Computed values

LAK on r2SCAN geometries run on InGaZnO4 with an amorphous structure, O atom (bonded to 2 In, 1 Ga and 1 Zn; 3.28 Å from the defect) at interstitial H (charge -1; as a hydroxyl; nearest metals Zn at 2.6 Å, Zn at 2.7 Å, In at 2.7 Å, Ga at 3.1 Å and Ga at 3.3 Å) (remark: such values missed their lab check; a learned potential made the glass; metals trap two of the electrons, and in HSE06 such forms are almost never as stable as charge +1; includes a lasting rearrangement of the glass; the sign means little, as η is near 1) finished: quadrupole coupling C_Q of ¹⁷O = -3.00 MHz